Q: What does r2SCAN give for PtTe5 [P2/m, #10]?
A: The formation energy is -0.17 eV/atom.

Task: estimate the G0W0 with the Bethe-Salpeter equation (from r2SCAN) result for γ-Ca2SiO4 [Pnma].
Answer: energy of the lowest direct exciton by G0W0 and the Bethe-Salpeter equation 6.52 eV and computed binding energy of the exciton that the optical gap counts 0.85 eV

Task: estimate the r2SCAN result for Al4Ge2O8(OH)F3 [Pc].
Answer: depth of the self-trapped hole's level 2.30 eV and hole self-trapping energy 0.945 eV

Experimentally, AlTiNi2 (phase not stated) has a Young's modulus of 262.3 GPa (reaction phase in brazed joint, nanoindentation).
Task: estimate the r2SCAN result for Heusler AlTiNi2.
Answer: shear modulus 71 GPa and Young's modulus 189 GPa

Task: estimate the r2SCAN result for a (001)-oriented Pd5ScGe surface [P4/mmm, #123] (remark: on (001), with the saddle 0.12 eV below the gas).
Answer: barrier to splitting gaseous H2S in r2SCAN 0.00 eV

Task: estimate the PBEsol result for a (20-21)-oriented HfSc surface [P-6m2, #187].
Answer: surface energy 1.67 J/m2

Task: estimate the r2SCAN result for La2URu2 [C2/c].
Answer: largest atomic moment 0.95 μB, magnetisation 0.00 T, size of the spin polarisation at Fermi level 0.00 % and lead of parallel spins over the best other order -10 meV per magnetic atom

Q: What does HSE06 give for Ag6SnO8S [I41/amd, #141]?
A: The computed band gap is 0.53 eV.

Task: estimate the r2SCAN result for Lu2Ba2O5 [Ima2, #46].
Answer: magnetic moment 0.00 μB/atom

Task: estimate the r2SCANh result for Ti7Mg16PbO32 [C2, #5].
Answer: volume 10.8 Å³/atom

Q: What does r2SCAN give for ScGaB2O6 [R-3, #148] (remark: without LO-TO splitting)?
A: The highest zone-center phonon is 1243 cm-1.

Q: What does r2SCAN give for a (100)-oriented Bi2Fe surface [I4/mcm, #140]?
A: The work function is 4.25 eV.

Task: estimate the G0W0 with spin-orbit coupling result for InRbO [C2/m, #12].
Answer: computed band gap 1.82 eV

Q: What does r2SCAN give for thallium molybdenum purple bronze (Mo6TlO17)?
A: The bulk modulus is 66 GPa.

Q: What does r2SCAN+rVV10 give for C6H14O4N4S [C2/c]?
A: The magnetic moment is 0.00 μB/atom.

Q: What does HSE06 give for GaZn2AgS4 [I-42m, #121]?
A: The computed least direct gap is 2.72 eV.

Task: estimate the r2SCAN result for a (103)-oriented AlPt4Ni3 surface [I4/mmm, #139].
Answer: surface energy 2.14 J/m2

Task: estimate the r2SCAN result for Ni2NbB2 [Pmmn, #59].
Answer: volume 10.1 Å³/atom

Q: What does r2SCAN+rVV10 give for Cu2ZnSnSe4 [I-42m]?
A: The bulk modulus is 68 GPa.

Q: What does r2SCAN+rVV10 give for a (310)-oriented RuTa8 surface [I4/mmm, #139]?
A: The surface energy is 3.29 J/m2.

Q: What does r2SCAN give for Pd3Co [Pnma, #62]?
A: The density is 11.01 g/cm³, the energy above competing phases is 39 meV/atom, the cohesive energy is 4.24 eV/atom and the states at Fermi level is 0.61 per eV per atom.

Q: What does r2SCAN+rVV10 give for Ni2Ac2Cl [R-3m, #166] (remark: the magnetic order is undecided)?
A: The magnetic moment is 0.07 μB/atom.

Task: estimate the r2SCAN result for Hf2GaSi [P21/m].
Answer: magnetic moment 0.00 μB/atom

Task: estimate the r2SCAN result for TlCu2Sm2 [P4/mbm, #127].
Answer: formation energy -0.34 eV/atom

Task: estimate the r2SCAN+rVV10 result for the (0001) surface of Sr2CuSi [R3m].
Answer: surface energy 0.44 J/m2

Task: estimate the PBEsol result for a (001)-oriented Nb2TiB4 surface [Immm, #71].
Answer: surface energy 3.55 J/m2

Task: estimate the the study of doping limits (r2SCAN, against HSE06's band edges) result for Ga2MgSiN4 [Pmn21, #31].
Answer: p-type doping limit above the valence-band top 1.65 eV, n-type doping limit below the conduction-band bottom 0.65 eV and higher doping limit 1.65 eV

Task: estimate the r2SCAN result for yavapaiite-type BaTiP2O8.
Answer: elongation of the equilibrium shape 1.05, flatness of the equilibrium shape 1.39, share of the equilibrium shape on its main form of face 57 %, mean surface energy of the equilibrium shape 0.68 J/m², formation energy of a 5 nm particle -2.894 eV per atom and sphericity of the equilibrium shape 0.85

Q: What does r2SCAN give for a (311)-oriented C15 Laves phase Ir2Ce surface?
A: The surface energy is 1.80 J/m2.

Task: estimate the r2SCAN result for the (301) surface of MoGa2 [Fddd].
Answer: work function 4.35 eV

Q: What does r2SCAN+U give for Li12Fe3SnH4P8O32 [P-1, #2]?
A: The volume is 9.9 Å³/atom.

Q: What does the study of a defect (r2SCAN+rVV10, against HSE06's band edges) give for an O_{i} center in CdI2-type SiS2?
A: The defect's formation energy in mid-gap, under the growth that favours it is 2.41 eV and the interstitial's formation energy in mid-gap, from its element is -1.19 eV.